Simulation summary

RbCuO<sub>2</sub> in Cmcm, element: O, hole: whole / r2SCAN, with a whole hole / O K-edge E<sub>0</sub> (first inflection, FCH) 528.6 eV / O K-edge first-peak energy with a full core hole 529.1 eV / X-ray absorption cross section at the first maximum of the oxygen K edge in the full-core-hole approximation 1.112 Mb / energy of the strongest O K-edge peak (full core hole) 529.1 eV